r²SCAN gives melt-quenched amorphous SiMgON (25.1 at.% Si, 14.1 at.% Mg, 53.5 at.% O and 7.3 at.% N) (remark: a learned potential made the glass) a formation energy of -2.650 eV/atom. r²SCAN+D3 predicts that amorphous Sb17Ge8Si8Se67 (remark: a learned potential made the glass) has a formation energy of -0.221 eV/atom. r²SCAN gives melt-quenched amorphous SiAlON (28.2 at.% Si, 7.1 at.% Al, 60.2 at.% O and 4.5 at.% N) (remark: a learned potential made the glass) a formation energy of -2.771 eV/atom. r²SCAN gives melt-quenched amorphous silicon strontium oxide (Si0.6Sr0.4O1.6) (remark: a learned potential made the glass) a formation energy of -3.097 eV/atom. r²SCAN+D3 gives amorphous Si20Te70.4Se9.6 (remark: a learned potential made the glass) a formation energy of -0.003 eV/atom. r²SCAN+D3 gives melt-quenched amorphous Se-Te-As-Si (34.8 at.% Te, 17 at.% As and 9 at.% Si, balance Se) (remark: a learned potential made the glass) a formation energy of -0.046 eV/atom. r²SCAN gives melt-quenched amorphous SiLaON (21.8 at.% Si, 18.5 at.% La, 36.4 at.% O and 23.3 at.% N) (remark: a learned potential made the glass) a formation energy of -2.541 eV/atom. r²SCAN gives melt-quenched amorphous silicon aluminum titanium oxide (Si0.51Al0.41Ti0.08O1.795) (remark: a learned potential made the glass) a formation energy of -2.997 eV/atom. r²SCAN gives melt-quenched amorphous aluminum tantalum silicon oxide (Al0.5Ta0.3Si0.2O1.9) (remark: a learned potential made the glass) a formation energy of -3.015 eV/atom. r²SCAN predicts that melt-quenched amorphous Si-Sr-O (cation ratio Si:Sr = 78:22) (remark: a learned potential made the glass) has a formation energy of -3.003 eV/atom. r²SCAN predicts that melt-quenched amorphous silicon lanthanum strontium titanium oxide (Si0.47La0.36Sr0.09Ti0.08O1.73) (remark: a learned potential made the glass) has a formation energy of -3.299 eV/atom. r²SCAN predicts that melt-quenched amorphous silicon aluminum titanium oxide (Si0.51Al0.39Ti0.1O1.805) (remark: a learned potential made the glass) has a formation energy of -2.987 eV/atom. r²SCAN predicts that melt-quenched amorphous SiLaON (21.8 at.% Si, 18.6 at.% La, 35.8 at.% O and 23.8 at.% N) (remark: a learned potential made the glass) has a formation energy of -2.514 eV/atom. r²SCAN gives melt-quenched amorphous SiTiON (33.9 at.% Si, 2.9 at.% Ti, 42.3 at.% O and 20.9 at.% N) (remark: a learned potential made the glass) a formation energy of -2.216 eV/atom. r²SCAN gives melt-quenched amorphous silicon yttrium aluminum oxide (Si0.61Y0.26Al0.13O1.805) (remark: a learned potential made the glass) a formation energy of -3.167 eV/atom. r²SCAN gives melt-quenched amorphous aluminum silicon yttrium oxide (Al0.63Si0.28Y0.09O1.64) (remark: a learned potential made the glass) a formation energy of -3.125 eV/atom.